Formula & Space group & Case & Method & A(¹³C) principal value (smallest in magnitude) [MHz] & Intermediate-magnitude principal value of the ¹³C hyperfine tensor [MHz] & ¹³C hyperfine principal value A_zz (largest in magnitude) [MHz] & Core-polarization correction to the ¹³C Fermi-contact hyperfine coupling [MHz] \\
\hline
C & Fd-3m & Co on C's site, charge -1, spin 1, about C3v symmetry, nucleus: C with 4 C at 1.51 to 1.55 Å, 2.6 Å from the atom with the most spin, mean of 3 alike & HSE & 4.51 & 4.99 & 7.71 & -0.61 \\